{"formula": "monoclinic HfO2", "case": "N(O), on the O site with 3 Hf neighbours at a mean 2.08 Å, net spin 0 μB at charge +3 and 1 μB at charge +2, in a metastable form at charge +2", "xc": "DD-r²SCAN", "remark": "one charge is never the lowest (negative U); a lower electronic state was found; the carrier changes its orbital on the way; one vibration describes it poorly; the host also self-traps holes; such barriers missed their lab check, and real ones can be far lower", "classical hole trapping barrier from configuration-coordinate potential energy curves, defect charge +2 before capture [eV]": 0.04}